Compound, Symmetry, System, Functional, Remark, Defect concentration for a 10% reduction in lattice thermal conductivity at room temperature [cm⁻³], Defect concentration for a 50% reduction in lattice thermal conductivity at room temperature [cm⁻³]
4H-SiC, P63mc, "Ir on Si's site, 4H polytype, hexagonal (h) Si site, charge +1, no free-carrier scattering, averaged over directions", PBEsol (partly with r2SCAN force constants) + T-matrix and Boltzmann transport, "the same calculation in r2SCAN missed its lab check on dopants that give free carriers; the defect's scattering is probably a little low; from a small supercell, whose images affect the defect strongly; the force constants are rough", 1.1e+18, 3.1e+19